Computed values

a shorted capacitor of polar (Pca21) Hf0.5Zr0.5O2 (111) between Pt(111) electrodes, 6 cation planes thick, ordered alloy, fcc Pt strained to fit the film, abrupt single-domain model, polarization counted from cubic fluorite, with 1/2 N added for each outermost cation at its top interface, polarized away from the top interface, at the interface that the polarization points toward
functional: r²SCAN+rVV10
remark: not checked against measurements; an electrode reconstructed
number of contacts from film Zr to electrode Pt, normalized by interface area: 15.5 per nm²
minimum distance between Zr in the film and Pt in the electrode: 2.86 Å
average Zr(film)–Pt(electrode) contact distance: 3.34 Å